First-principles data

Q: What does r²SCAN give for ZnCu<sub>2</sub>Zr [P6<sub>3</sub>/mmc, hexagonal]?
A: The L* value is 74, the redness (a*) is -4, the yellowness (b*) is 0.00 and the C*<sub>ab</sub> is 4.

Q: What does r²SCAN give for Ni<sub>9</sub>Cr<sub>2</sub>Mo [P4/mmm, tetragonal]?
A: The L* value is 85, the redness (a*) is 0.00, the yellowness (b*) is -1 and the C*<sub>ab</sub> is 1.

Q: What does r²SCAN give for Ni2RhB [Cmcm]?
A: The L* value is 84, the redness (a*) is 0.00, the yellowness (b*) is 6 and the C*<sub>ab</sub> is 6.

Q: What does r²SCAN give for NiLaSi<sub>3</sub> [I4mm, tetragonal]?
A: The L* value is 79, the redness (a*) is 0.00, the yellowness (b*) is 1 and the C*<sub>ab</sub> is 1.

Q: What does r²SCAN give for SnCuLa [F-43m, cubic]?
A: The L* value is 73, the redness (a*) is 2, the yellowness (b*) is 1 and the C*<sub>ab</sub> is 2.

Q: What does r²SCAN give for SnInMg<sub>4</sub> [P4/mmm, tetragonal]?
A: The L* value is 79, the redness (a*) is -4, the yellowness (b*) is -12 and the C*<sub>ab</sub> is 13.

Q: What does r²SCAN give for ZnPdScY [F-43m, cubic]?
A: The L* value is 72, the redness (a*) is 4, the yellowness (b*) is 25 and the C*<sub>ab</sub> is 25.

Task: estimate the r²SCAN result for Ru<sub>5</sub>NbSi<sub>4</sub> [P4/mmm, tetragonal].
Answer: L* value 72, redness (a*) -2, yellowness (b*) -1 and C*<sub>ab</sub> 2